Simulation summary

[SOGGA] orthorhombic V2B3 (vanadium boride) (space group No. 63): DOS within ~0.4 eV of EF = 0.383 states/eV per atom
[PET-OMat-S (machine-learned potential)] monoclinic Sr2Fe2As2N (space group No. 12): formation enthalpy = -0.73 eV per atom
[PBEsol] MnFe3Co3Pt (space group Pmm2), 1 + 1 superlattice: total magnetic moment per atom = 1.94 μB/atom
[r²SCAN] Co2Ir2Rh (space group P4/m), 1 + 1 superlattice: DOS within ~0.4 eV of EF = 1.130 states/eV per atom, spin polarisation in the vicinity of the Fermi level = -20.15 %, largest on-site spin moment = 1.961 μ_B
[PBEsol] In4TeS (space group Amm2): DOS within ~0.4 eV of EF = 0.361 states/eV per atom
[PBEsol] TaTiCo6 (space group P4/nmm), 2 + 2 superlattice (remark: doubtful): average nearest-neighbor distance = 2.508 Å, c = 14.34 Å, mean interatomic distance between titanium and its 12 nearest neighbouring atoms = 2.522 Å
[r²SCAN+rVV10] orthorhombic TiNiPt2Ga2 intermetallic (space group No. 38): DOS within ~0.4 eV of EF = 0.626 states/eV per atom
[r²SCAN] LaYAs2Te2 (space group Pmc21), 1 + 1 superlattice: density ρ = 6.383 g/cm^3, average nearest-neighbor distance = 2.941 Å, lattice parameter along the a axis = 4.124 Å, cell parameter along the b axis = 4.256 Å, c = 18.76 Å, mean interatomic distance between yttrium and its 9 nearest neighbouring atoms = 3.176 Å